Simulation summary

monoclinic In24OsAs7Te24 [Cm] / r2SCAN+rVV10 / net magnetic moment: 0.00 μB/atom
NaZn2GaTe4 [I-42m] / r2SCAN+rVV10 / net magnetic moment: 0.00 μB/atom
Y2ZnAl3 [Fmmm] / DFT (r2SCAN) / net magnetic moment: 0.00 μB/atom
CaGaF5 [C2/c] / DFT (r2SCAN) / net magnetic moment: 0.00 μB/atom
monoclinic MnSn2I6 [C2/m] / optB88-vdW / net magnetic moment: 0.00 μB/atom
orthorhombic RbAg3Al2 [Cmcm] / DFT (r2SCAN) / net magnetic moment: 0.00 μB/atom
hexagonal Zr4AlC3 [P63/mmc] / DFT (PBEsol) / net magnetic moment: 0.00 μB/atom
tetragonal YCoBN [P4/nmm] / DFT (r2SCAN) / net magnetic moment: 0.00 μB/atom
monoclinic BaSiSe3 [C2/m] / r2SCAN+rVV10 / net magnetic moment: 0.00 μB/atom
tetragonal Cs2NiO2 [I4/mmm] / r2SCAN+U+rVV10 / net magnetic moment: 0.00 μB/atom
orthorhombic KCu2VSe4 [Ama2] / r2SCAN+rVV10 / net magnetic moment: 0.00 μB/atom
monoclinic Ti4TaIr [C2/m] / DFT (r2SCAN) / net magnetic moment: 0.00 μB/atom
orthorhombic BiSc5Te4 [Immm] / DFT (r2SCAN) / net magnetic moment: 0.00 μB/atom
KGe3As3 [Pnma] / r2SCANh / net magnetic moment: 0.00 μB/atom
tetragonal RaSc2O2 [I4/mmm] / r2SCAN+rVV10 / net magnetic moment: 0.00 μB/atom
layered hexagonal MgMoN2 / r2SCANh / net magnetic moment: 0.00 μB/atom